First-principles data

Q: What does r²SCAN+rVV10 give for a full inhibitor layer of p-toluidine (bound by toluidine + OH* → C7H8N* + H2O) on amorphous HfO2 surface with an OH density of 6.7 nm⁻² (supercell area 1.19 nm², surface density 4.2 molecules per nm²) (remark: one patch of a glass that a learned potential made; the full layer is unfavourable at 200 °C and 100 Pa)?
A: The absolute energy of the slab's highest occupied level (vs. vacuum) is -4.25 eV and the slab CBM vs. vacuum is -1.49 eV.